Calculated properties

| Compound | Space group | System | Method | Electronic density of states near the Fermi level (within about 0.2 eV) [states/eV per atom] | avg. Fermi velocity vF [10⁵ m/s] | Strain energy [meV per atom] | Average in-plane stress (σxx + σyy)/2 (tensile > 0) [GPa] |
|---|---|---|---|---|---|---|---|
| AuMgSb | F-43m | biaxially strained by +2% in the (001) plane | TM | 0.172 | 6.510 | 3.950 | 1.492 |